Computed values

Compound & Case & Functional & Remark & log₁₀[r(1 Torr, 25 °C)/s⁻¹] for reaction from the gas phase (r per free site) & log₁₀[r(1 Torr, 250 °C)/s⁻¹] for reaction from the gas phase (r per free site) & log₁₀[r(1 Torr, 600 °C)/s⁻¹] for reaction from the gas phase (r per free site) & log10 of the elementary-step rate constant in s⁻¹ from the adsorbed state at T = 25 °C & log10 of the elementary-step rate constant in s⁻¹ from the adsorbed state at T = 250 °C \\
\hline
(101) face of α-cristobalite SiO2 carrying 4.9 Si–H per nm² & etch step (*O)3SiH + H2O(g) → (*O)2SiH(OH) + *OH (H2O breaking the Si-O back bond), simulation cell of 1.63 nm² & transition-state theory on HSE06-D3(BJ)//r²SCAN+rVV10 & r2SCAN+rVV10 missed its lab check on barriers & -19.0 & -9.9 & -4.9 & -12.3 & -2.1 \\